Q: What does WC give for HfTaNb6 [Amm2]?
A: The near-Fermi-level density of states (DOS, window half-width ≈ 0.4 eV) is 1.388 states/eV per atom.

Q: What does r2SCAN+SOC give for a neutral C interstitial in AuCu14Zn [Amm2] (48-atom cell)?
A: The near-Fermi-level density of states (DOS, window half-width ≈ 0.4 eV) is 0.286 states/eV per atom.

Task: estimate the HSE06 hybrid DFT result for Sc10Sn3Sb3 [P-62m, no. 189].
Answer: near-Fermi-level density of states (DOS, window half-width ≈ 0.4 eV) 0.575 states/eV per atom

Q: What does HSE06 hybrid DFT give for Al substituting for In in Nb3In [Pm-3n] (1 in 8)?
A: The near-Fermi-level density of states (DOS, window half-width ≈ 0.4 eV) is 1.027 states/eV per atom.